crystal, case, method, ⟨d(S–W)⟩ for bonds to the surface [Å], mean Bader charge summed over the atoms of a molecule's largest adsorbed fragment [e], "change in cell dipole moment relative to the uninhibited surface, positive with the positive end outward [e Å]"
clean W(110), "inhibitor layer of butanethiol (bound by BuSH → C4H9S* + ½ H2), supercell area 1.48 nm², surface density 0.7 molecules per nm²", r2SCAN+rVV10, 2.42, -0.60, 0.57